Simulation summary

[r2SCAN meta-GGA] Sr2Sn3O8 [P63mc], at 300 K: frequency below which heat is carried (50%) = 54 cm-1, frequency below which heat is carried (90%) = 156 cm-1